crystal, space group, case, theory, E_form [eV/atom]
monoclinic K2Ta3Cl9, C2/m, -, r²SCAN+rVV10, -1.8
NaTl2CrF6, Fm-3m, -, PBE, -2.4
orthorhombic KTaSe3, Cmc21, -, r2SCAN, -1.1
tetragonal LaZrAs, I4/mmm, -, r²SCAN+rVV10, -1.1
Eu2CoSi2O7, P-421m, -, r²SCANh, -3.0
monoclinic KMo4O12, C2/m, spin-paired calculation, r²SCAN+rVV10, -2.2
trigonal YAlSiSe, P3m1, -, HSE06, -1.0
cubic Mn3Si2B3O12, Ia-3d, -, r²SCAN+U, -2.5
BaFe2Te3, Amm2, -, r²SCAN+rVV10, -0.7
ScNbPt2Sn2, I-42d, -, r2SCAN, -1.0
CsLiHgS2, I-4m2, -, r2SCAN, -1.0
monoclinic Rb2VCl4F2, C2/m, -, r²SCAN+rVV10, -2.4
cubic CsAu, Fm-3m, -, r²SCAN+rVV10, -0.2
tetragonal Ca4Ag4Al, I4/mmm, -, PBEsol, -0.3
orthorhombic EuGe, Cmcm, -, PBE, -0.7
Ti2ON, R-3m, -, PBE, -2.1